Simulation summary

formula; space group; theory; result
SrAg4Al9; I4/mcm, #140; r2SCAN; "imaginary part of the interband dielectric function at 3 eV 14; imaginary part of the interband dielectric function at 5 eV 3.0"
SrRhZn; P4/nmm; r2SCAN; "imaginary part of the interband dielectric function at 3 eV 8.4; imaginary part of the interband dielectric function at 5 eV 3.9"
LaCu3Al2; Cmcm, #63; r2SCAN; "imaginary part of the interband dielectric function at 0.5 eV 61; imaginary part of the interband dielectric function at 0.75 eV 41; imaginary part of the interband dielectric function at 1 eV 43; imaginary part of the interband dielectric function at 1.25 eV 29; imaginary part of the interband dielectric function at 1.5 eV 24; imaginary part of the interband dielectric function at 2 eV 20"
MgNiRhGa; F-43m, #216; r2SCAN; "imaginary part of the interband dielectric function at 3 eV 8.9; imaginary part of the interband dielectric function at 5 eV 8.0"
Ta4GaAlB2; P-6m2, #187; r2SCAN; "imaginary part of the interband dielectric function at 0.5 eV 33; imaginary part of the interband dielectric function at 0.75 eV 26; imaginary part of the interband dielectric function at 1 eV 25; imaginary part of the interband dielectric function at 1.25 eV 24; imaginary part of the interband dielectric function at 1.5 eV 22; imaginary part of the interband dielectric function at 2 eV 16"
HfNiZn2; Cmcm, #63; r2SCAN; "imaginary part of the interband dielectric function at 3 eV 14; imaginary part of the interband dielectric function at 5 eV 9.3"
Ti3Pd2Zn; P4mm, #99; r2SCAN; "imaginary part of the interband dielectric function at 3 eV 11; imaginary part of the interband dielectric function at 5 eV 10"
Zr2Al3; Fdd2, #43; r2SCAN; "imaginary part of the interband dielectric function at 0.5 eV 44; imaginary part of the interband dielectric function at 0.75 eV 25; imaginary part of the interband dielectric function at 1 eV 27; imaginary part of the interband dielectric function at 1.25 eV 26; imaginary part of the interband dielectric function at 1.5 eV 25; imaginary part of the interband dielectric function at 2 eV 20"
Y3Ru2Ir; P4/mmm, #123; r2SCAN; "imaginary part of the interband dielectric function at 0.5 eV 83; imaginary part of the interband dielectric function at 0.75 eV 27; imaginary part of the interband dielectric function at 1 eV 13; imaginary part of the interband dielectric function at 1.25 eV 9.8; imaginary part of the interband dielectric function at 1.5 eV 11; imaginary part of the interband dielectric function at 2 eV 9.9"
SrInSi; C2/m, #12; r2SCAN; "imaginary part of the interband dielectric function at 0.5 eV 42; imaginary part of the interband dielectric function at 0.75 eV 25; imaginary part of the interband dielectric function at 1 eV 19; imaginary part of the interband dielectric function at 1.25 eV 16; imaginary part of the interband dielectric function at 1.5 eV 14; imaginary part of the interband dielectric function at 2 eV 12"
DyRuB2; Pnma, #62; r2SCAN; "imaginary part of the interband dielectric function at 3 eV 15; imaginary part of the interband dielectric function at 5 eV 10"
Sr2PdZn4Ga3; P-4m2, #115; r2SCAN; "imaginary part of the interband dielectric function at 3 eV 8.7; imaginary part of the interband dielectric function at 5 eV 5.3"
Au4Ga2Bi3; C2/m, #12; r2SCAN; "imaginary part of the interband dielectric function at 3 eV 10; imaginary part of the interband dielectric function at 5 eV 5.2"
NbRhGe; P-6m2; r2SCAN; "imaginary part of the interband dielectric function at 3 eV 20; imaginary part of the interband dielectric function at 5 eV 19"
YAsO; Imm2, #44; r2SCAN; "imaginary part of the interband dielectric function at 3 eV 5.9; imaginary part of the interband dielectric function at 5 eV 5.1"
Ba2PdAl4Si3; P-4m2, #115; r2SCAN; "imaginary part of the interband dielectric function at 3 eV 16; imaginary part of the interband dielectric function at 5 eV 7.5"
K3Mg20In14; Pm-3m; r2SCAN; "imaginary part of the interband dielectric function at 0.5 eV 76; imaginary part of the interband dielectric function at 0.75 eV 43; imaginary part of the interband dielectric function at 1 eV 37; imaginary part of the interband dielectric function at 1.25 eV 33; imaginary part of the interband dielectric function at 1.5 eV 35; imaginary part of the interband dielectric function at 2 eV 42"
WRu3; I4/mmm, #139; r2SCAN; "imaginary part of the interband dielectric function at 0.5 eV 126; imaginary part of the interband dielectric function at 0.75 eV 94; imaginary part of the interband dielectric function at 1 eV 58; imaginary part of the interband dielectric function at 1.25 eV 50; imaginary part of the interband dielectric function at 1.5 eV 49; imaginary part of the interband dielectric function at 2 eV 39"
BaAu6Al; P4/mmm, #123; r2SCAN; "imaginary part of the interband dielectric function at 3 eV 5.9; imaginary part of the interband dielectric function at 5 eV 4.8"
SrIrPtAl5; Imm2, #44; r2SCAN; "imaginary part of the interband dielectric function at 3 eV 10; imaginary part of the interband dielectric function at 5 eV 7.0"
ThP2; Pnma; r2SCAN; "imaginary part of the interband dielectric function at 3 eV 20; imaginary part of the interband dielectric function at 5 eV 9.2"
Ba2CuS3; Immm, #71; r²SCAN+rVV10; "imaginary part of the interband dielectric function at 3 eV 2.7; imaginary part of the interband dielectric function at 5 eV 4.4"
YNiPtGa; P63mc, #186; r2SCAN; "imaginary part of the interband dielectric function at 3 eV 8.8; imaginary part of the interband dielectric function at 5 eV 8.4"
Nb2SiC; P63/mmc, #194; r2SCAN; "imaginary part of the interband dielectric function at 0.5 eV 27; imaginary part of the interband dielectric function at 0.75 eV 34; imaginary part of the interband dielectric function at 1 eV 19; imaginary part of the interband dielectric function at 1.25 eV 23; imaginary part of the interband dielectric function at 1.5 eV 27; imaginary part of the interband dielectric function at 2 eV 33"